DFT results

Pt5PdSi3 (platinum palladium silicide) [C2, monoclinic]; DFT (PBE); volume: 15.8 Å³/atom
CoZnCa2Si4O12 [C2, monoclinic]; DFT (PBEsol); volume: 11.0 Å³/atom
Rb4IrAuC4 (rubidium iridium gold carbide) [P-3m1, trigonal]; PET-MAD-S 1.6 (machine-learned potential); volume: 26.2 Å³/atom
GaAl2N3 (gallium aluminum nitride) [Imm2, orthorhombic]; PBE+D3(BJ); volume: 10.8 Å³/atom